DFT results

Formula	Space group	System	Method	Remark	Result
In-Ga-Zn oxide (amorphous, 1:2:1 metal atomic ratio)	-	Ga atom (bonded to 5 O; 3.10 Å from the defect) at interstitial H (charge -1; as H on metal; nearest metals Ga at 1.5 Å, Ga at 2.7 Å, In at 2.8 Å, Ga at 3.0 Å and Ga at 3.0 Å)	LAK on r2SCAN geometries	such values missed their lab check; a learned potential made the glass; usually not the lowest form at this charge; includes a lasting rearrangement of the glass	NQCC C_Q for Ga-71 -8.7 MHz
clean α-Al2O3(0001)	-	O atom (bonded to H and C) of intact adsorbed EtCOOH, coverage 0.73 per nm²	r2SCAN ΔSCF on r2SCAN+rVV10 geometries	not checked against measurements; at best metastable, as a reacted form is lower	initial-state part of the O 1s shift (relative to O bonded to H and C in gaseous EtCOOH) 1.96 eV
amorphous Si3N4 film surface with NH2 and NH site densities of 4.3 and 4.3 nm⁻², respectively	-	reaction N-H* + MoCl5 → N-MoCl4* + HCl at a full inhibitor layer of 2,2,6,6-tetramethyl-3,5-heptanedione (enol) (bound by Hthd + NH2* → C11H19O2* + NH3; 1.7 per nm²), 1.16 nm² cell	rev-vdW-DF2//r2SCAN+rVV10	not checked against measurements; its edge-sharing tetrahedra may be unusually reactive; one patch of a glass that a learned potential made; the slab has a lower form	ΔEr for non-interacting reactants going to non-interacting products 1.10 eV
gaseous PMe2(iPr)	-	name: isopropyldimethylphosphine	B2GP-PLYP-D3(BJ)//ωB97X-D3(BJ)	-	IP_vert 8.28 eV
cubic rocksalt (B1) ZnO with sodium and scandium substituting 4.17% and 4.17% of the cations, respectively	-	stress-free, one quasi-random Zn44Na2Sc2O48 cell	r2SCAN+rVV10	this method missed its lab check	energy difference from the wurtzite phase, E − E_wurtzite 92.9 meV per formula unit
perovskite SrTiO3	-	(111) film at -3% biaxial strain, space group C2/m, pseudocubic axes a ≤ b ≤ c	r2SCAN+rVV10	this method missed its lab check; r2SCAN+rVV10 missed a lab check of how strain shifts anatase's soft mode; omits the quantum motion that keeps real SrTiO3 non-polar	soft-mode frequency along the a axis 95 cm^-1; soft-mode frequency (E ∥ b) 95 cm^-1; soft-mode frequency (E ∥ c) 95 cm^-1; soft-mode fraction of the ionic dielectric tensor component ε_ion,aa 0.57; proportion of the ionic dielectric response along b arising from the soft phonon 0.51; soft-mode dielectric strength normalised to the sum over all polar phonons (E ∥ c) 0.51
gas-phase reaction SiMe3(NMe2) + HF → SiMe3F + HNMe2	-	-	transition-state theory on PBE0-D3(BJ)	not checked against measurements; the barrier from the reactants' complex may be much higher	log10 of the effective first-order rate constant in s⁻¹ for 100 Pa of coreactant at 200 °C 0.8; log10 of the effective first-order rate constant in s⁻¹ for 100 Pa of coreactant at 300 °C 1.0; log10 of the effective first-order rate constant in s⁻¹ for 100 Pa of coreactant at 400 °C 1.2
the aqueous oxidation of the Si-H bond of Si(OSiH3)(SiH3)2-H (a cluster model of silicon's native oxide) by peracetic acid	-	3 further explicit waters, etchant at 1 mol/L, an alternative to the lowest path found, one-step oxidation	ωB97M-V/C-PCM//B3LYP-D4	this method missed its lab check; probably too high, as this functional overestimates saddles with a long O-O bond	effective activation Gibbs energy at 25 °C (maximum rise above the lowest preceding minimum, reactants included) 145.6 kJ mol⁻¹
MoOCl4(ads) → MoCl4(ads) + O(ads) on Mo(110) at a C2H5 precoverage of 3.6 nm⁻²	-	1.12 nm² cell	RPBE//rev-vdW-DF2	the barrier may be too high, as the path starts above the reactants' lowest state; the layer rearranges into a higher form than its reference, and a lower one may exist	transition-state level on the energy profile, with the gas-phase reactant as zero -2.34 eV; change in apparent activation energy relative to the clean surface, both measured from the gas phase 1.42 eV
amorphous SiO2 with 4.1 OH/nm²	-	(cyclopentadienyl)tris(dimethylamido)hafnium adsorbed on a full inhibitor layer of 1,3-dimethylimidazol-2-ylidene (bound by IMe + H* → C5H9N2*; 0.7 per nm²), 1.45 nm² cell	transition-state theory on optB88-vdW//r2SCAN+rVV10	not checked against measurements; one patch of a glass that a learned potential made; the slab has a lower form; with estimated vibrations	decadic logarithm of the molecular desorption rate constant in s⁻¹ at 150 °C 10.6; decadic logarithm of the molecular desorption rate constant in s⁻¹ at 250 °C 12.5
2×1 reconstruction of the clean Si(001) surface	-	reaction BH3(g) → BH2* + H* (dissociative adsorption; BH2 goes to the As atom and H to the Si atom) at the two atoms of one dimer (bare Si and bare As), 2.36 nm² cell	transition-state theory on HSE06-D3(BJ)//r2SCAN+rVV10	r2SCAN+rVV10 missed its lab check on barriers; a barrierless path may exist; a higher saddle may lie on the way; its electronic state is in doubt; the adsorbed state is at another site; the saddle may be that of another motion	base-10 logarithm of the rate constant (s⁻¹) at 400 °C, with the adsorbed state as the initial state 3.5; base-10 logarithm of the rate constant (s⁻¹) at 600 °C, with the adsorbed state as the initial state 5.8; base-10 logarithm of the rate constant (s⁻¹) at 800 °C, with the adsorbed state as the initial state 7.1; base-10 logarithm of the rate constant (s⁻¹) at 1000 °C, with the adsorbed state as the initial state 8.1
the aqueous cleavage of the Si-N bond of SiF3-N(SiH3)2 (a cluster model of silicon nitride) by HF with H3PO4	-	3 further explicit waters, etchant at 1 mol/L, its parts already together, an alternative to the lowest path found, associative path	ωB97M-V/SMD//B3LYP-D4	this method missed its lab check; ωB97M-V's Si-N barriers are far below those from measured etch rates	effective activation Gibbs energy at 25 °C (maximum rise above the lowest preceding minimum, reactants included) 53.6 kJ mol⁻¹
polar o-ZrO2 with 3.12% of the cations replaced by Ca and 1.56% of the O sites left vacant as compensation	-	(001) film at -3% biaxial strain, one quasi-random Zr31CaO63 cell, uniform polarization reversal through the tetragonal structure	LDA	not checked against measurements	barrier height for polarization switching 27.7 meV per formula unit; energy difference between the reversed and initial states at fixed dopant positions 19.0 meV per formula unit; Psp (half the switching charge along c) 57.6 μC/cm2
In-Ga-Zn oxide (amorphous, 1:3:6 metal atomic ratio)	-	H atom (of a hydroxyl; nearest O at 0.989 and 1.62 Å; its O has Zn at 1.99 Å (which has 5 O), Zn at 2.00 Å (5 O), Ga at 2.21 Å (5 O)) at interstitial H (charge -1; as a hydroxyl; nearest metals Zn at 2.4 Å, Zn at 2.4 Å, Zn at 2.6 Å, Ga at 2.7 Å and Ga at 2.8 Å)	HSE06 on r2SCAN geometries	such values missed their lab check, which had only other elements; a learned potential made the glass; metals trap two of the electrons, and in HSE06 such forms are almost never as stable as charge +1; includes a lasting rearrangement of the glass	NQCC C_Q for ²H 0.212 MHz; asymmetry ηQ of the quadrupole coupling tensor 0.06
beta-Ga2O3	#12	carbon dopant on a gallium site, tetrahedral Ga site, charge +1, C relaxed off the site, no free-carrier scattering, 1e20 defects/cm³, axes b < c < a	PBEsol (partly with r2SCAN force constants) + T-matrix and Boltzmann transport	the same calculation in r2SCAN missed its lab check on dopants that give free carriers; the defect's scattering is probably a little low	lattice contribution to the thermal conductivity parallel to a at 300 K 10.6 W/(m·K); κph (∥ b, T = 300 K) 17.0 W/(m·K); lattice thermal conductivity κL along c* at 300 K 13.9 W/(m·K)
Ti-doped polar orthorhombic HfO2 (Pca2₁) with Ti on 18.8% of cation sites	-	stress-free, one quasi-random Hf26Ti6O64 cell, uniform polarization reversal with oxygen crossing the cation planes, through Pbcm	r2SCAN+rVV10	-	mean anion displacement between the two polarization states, relative to the cations 0.700 Å; anion effective charge Z_eff averaged over its displacement -2.03 e